* trigonal C3Sb4 in P321: r²SCAN+rVV10 heat of formation 0.03 eV atom⁻¹
* rhombohedral BiPtLa2Sb in R3m: r²SCAN+D4 shear modulus 32 GPa, Young modulus 83 GPa
* hexagonal FeScSi in P-62m: r2SCAN meta-GGA largest site-resolved magnetic moment 2.66 μ_B, saturation magnetic polarisation J_s 0.00 T, unsigned degree of spin polarisation at E_F 0.00 %, energetic preference for ferromagnetism over the lowest-lying alternative ordering -35 meV per magnetic atom
* monoclinic VZr2O5 in Cc: r²SCAN+U largest site-resolved magnetic moment 2.15 μ_B, saturation magnetic polarisation J_s 0.00 T, energetic preference for ferromagnetism over the lowest-lying alternative ordering -20 meV per magnetic atom